Computed values

Task: estimate the optB88-vdW result for Al3NPSb in Cm, monoclinic.
Answer: calculated Eg 0.0 eV

Task: estimate the HSE06 result for MgNbCu4 in F-43m, cubic.
Answer: ν_VRH 0.320, longitudinal sound velocity vl (polycrystalline) 5.137 km s⁻¹, polycrystalline shear wave velocity 2.642 km s⁻¹ and Debye temperature from elastic constants 365.6 K

Q: What does HSE06 give for Al4C2SSe in I-4, tetragonal?
A: The cell volume per atom is 16 A^3/atom.

Q: What does r²SCAN50 give for CsLaS2 in R-3m, rhombohedral (in the unit cell of CsErS2)?
A: The calculated Eg is 5.4 eV.

Q: What does PBEsol give for SrCdSn2P4 in I-4, tetragonal?
A: The ΔEf is -0.2 eV/atom.

Q: What does GAM give for SrZrCu2Zn2 in P-3m1 (on the lattice of SrZrPt2Zn2)?
A: The DOS within ~0.2 eV of EF is 0.685 states/eV per atom.

Task: estimate the BLYP result for LuCuO2 in R-3m, rhombohedral (remark: without LO-TO splitting).
Answer: ω_max(Γ) 634 cm⁻¹

Q: What does PBE0 give for LiHg2BSe4 in I-4, tetragonal (ε_biax = +1.5% in the (001) plane)?
A: The lowest optical phonon frequency at Γ (imaginary shown as negative) is 32.45 cm⁻¹.

Q: What does PET-MAD-S 1.6+D3(BJ) (machine-learned potential) give for In2SbBi in P-4m2, tetragonal?
A: The average lattice thermal conductivity at 300 K is 8.701 W m-1 K-1, the κph(300 K) perpendicular to the c axis is 8.816 W m-1 K-1, the κL along the c axis at 300 K is 8.472 W m-1 K-1 and the direction-averaged lattice contribution to the thermal conductivity at 300 K with every element isotopically pure is 8.716 W m-1 K-1.

Q: What does r2SCAN give for Cd2Zn5Te7 in R3m, rhombohedral?
A: The calculated Eg is 1.4 eV.

Task: estimate the LDA result for CsK2InCl6 in R3, rhombohedral (+2% biaxial (0001) strain at constant perpendicular cell length).
Answer: strain-induced change in total energy 3.934 meV per atom and ⟨σ∥⟩ (tension positive) 0.977 GPa

Q: What does SevenNet-l3i5 (machine-learned potential) give for Cs2Sn2Cl5I in Amm2, orthorhombic?
A: The ΔEf is -1.4 eV/atom.